DFT results

| Crystal | Space group | Case | Theory | Remark | Result |
|---|---|---|---|---|---|
| MgAg2GeO4 | #82 | Mg_Ge defect | r²SCAN with HSE06 band edges | further charges may be stable | unpaired electrons (charge 0) 2; unpaired electrons (charge -1) 1; unpaired electrons (charge -2) 0.00 |
| Ca2HfZrO6 | P21/c | Ca on Zr's site, in the growth that favours it most | r²SCAN with HSE06 band edges | further charges may be stable | formation energy with Fermi level at valence band top (charge 0) 4.47 eV; formation energy with Fermi level at valence band top (charge -1) 4.83 eV; formation energy with Fermi level at valence band top (charge -2) 6.19 eV |
| GaN (gallium mononitride) | - | diffusion of gallium-site indium via gallium vacancies, charge state -3 | hybrid DFT (HSE06) | - | migration barrier (within the (0 0 1) plane) 2.20 eV; top of the highest hop in which the guest moves 1.43 eV |
| BiIn3S4 | Cc | interstitial H, in the growth that favours it most | r²SCAN+rVV10 with HSE06 band edges | - | formation energy with Fermi level at valence band top (charge +1) 0.00 eV; formation energy with Fermi level at valence band top (charge 0) 1.19 eV; formation energy with Fermi level at valence band top (charge -1) 2.91 eV |
| Rh2SeSCl2 | #8 | - | r²SCAN+rVV10 | - | layer spacing in the crystal 5.55 Å; shortest contact between layers 3.42 Å |
| AgZrO5As(11-1) surface | #15 | terminated by Ag over O and, on the other side, terminated by O over Zr | DFT (r2SCAN) | - | mean surface energy 0.87 J/m²; mean tensile surface stress averaged over directions -0.2 N/m |
| orthorhombic palladium disulfide | - | V_Pd defect, in the growth regime where the defect forms most readily | r²SCAN+rVV10 with HSE06 band edges | further charges may be stable | formation energy with Fermi level at valence band top (charge -2) 1.73 eV |
| HfTiO4 (hafnium titanate) | #119 | V_O defect, 4e (0, 0, 0.21) | r²SCAN with HSE06 band edges | further charges may be stable; By its imaginary polar vibration the perfect crystal would distort at 0 K, and these numbers are for the undistorted form | transition level above valence band (+2/+1) 3.48 eV; transition level below conduction band (+2/+1) 0.28 eV |
| C8H12MnN10O2(010) surface | #9 | terminated by H over H, H, H, 2 C, NH, N (out of ON2), C, C, H, N, ON (out of ON2), N, Mn and H | r²SCAN+rVV10 | - | moment within spheres of topmost atoms (Mn) 4.09 μB |
| Bi2Hf | #69 | - | r²SCAN+rVV10 | - | layer spacing in the crystal 7.96 Å; shortest contact between layers 4.11 Å |
| CdMgSi2As4 | #82 | V_Si defect, Wyckoff position 2d (0, 0.5, 0.75), growth conditions most favorable for the defect | r²SCAN with HSE06 band edges | further charges may be stable | formation energy with Fermi level at valence band top (charge -3) 6.21 eV; formation energy with Fermi level at valence band top (charge -4) 7.92 eV |
| BaAl(BO3)F2 | P-62c | N on O's site | r²SCAN with HSE06 band edges | - | zero phonon line (electron capture at charge 0) 4.82 eV; relaxation energy (electron capture at charge 0) 1.52 eV; mean phonon energy (electron capture at charge 0) 87 meV; lower bound on the Huang Rhys factor (electron capture at charge 0) 17.6; classical barrier to nonradiative capture (electron capture at charge 0) 1.78 eV; emission peak if radiative (electron capture at charge 0) 3.30 eV |
| Au6ScY(010) surface | #25 | terminated by a half layer of Au over ScAu | DFT (r2SCAN) | - | work function 4.54 eV |
| ZnCd3O4 | #31 | Li_Zn defect, in the growth regime where the defect forms most readily | r²SCAN with HSE06 band edges | - | formation energy with Fermi level at valence band top (charge +1) 1.72 eV; formation energy with Fermi level at valence band top (charge -1) 2.21 eV |
| SnCuRhHf(111) surface | #216 | terminated by Sn over Rh | DFT (r2SCAN) | - | work function 4.54 eV |
| Cs3HgBr5 | Pnma | (001) surface, ending in Br over Br and 2 Cs, from the bulk band edges | hybrid DFT (HSE06) | - | ionization potential 7.19 eV |